When Zr3Nb3C4 in C2 is calculated with HSE, the energy of formation is -0.69 eV/atom.
We ran GAM on La2PdCu in P4/mmm and found that its energy of formation is -0.32 eV/atom.
We ran HSE on HfZrN2 in I41/amd and found that its energy of formation is -1.81 eV/atom.
When BaYPd2Ga2 in P-3m1 is calculated with r²SCAN+SOC, the energy of formation is -0.80 eV/atom.
We ran DFT-LDA on Cs2PtCl2Br2 in Pmm2 (remark: doubtful: it includes the strain energy of another functional's geometry) and found that its energy of formation is -1.45 eV/atom.
When Co3Ag2Sn in C2/m is calculated with BEEF-vdW, the energy of formation is 0.28 eV/atom.
When Ta2AlB in P63/mmc is calculated with DFT-LDA, the energy of formation is -0.47 eV/atom.
We ran HSE on SrCdWMoO8 in I-4 and found that its energy of formation is -2.19 eV/atom.
When MgPb3S2Se2 in R3m is calculated with r²SCAN+SOC (remark: doubtful: it includes the strain energy of another functional's geometry), the energy of formation is -0.77 eV/atom.
When ScAsS4 in P-1 is calculated with DFT-LDA, the energy of formation is -0.90 eV/atom.
We ran AM05 on NaGeP in R3m (remark: doubtful: it includes the strain energy of another functional's geometry) and found that its energy of formation is -0.27 eV/atom.
We ran DFT-LDA on ZrMoS4 in R3m (remark: doubtful: it includes the strain energy of another functional's geometry) and found that its energy of formation is -1.20 eV/atom.
We ran BLYP on Mg3Au4Al in P4/mmm (remark: doubtful: it includes the strain energy of another functional's geometry) and found that its energy of formation is -0.59 eV/atom.
We ran rev-vdW-DF2 on LaNiAs in I41md and found that its energy of formation is -1.09 eV/atom.
When AgNa2BiBr6 in R3 is calculated with PET-MAD-S 1.6 (machine-learned potential), the energy of formation is -1.26 eV/atom.
We ran HSE on HfRu2Si2 in I4/mmm and found that its energy of formation is -0.92 eV/atom.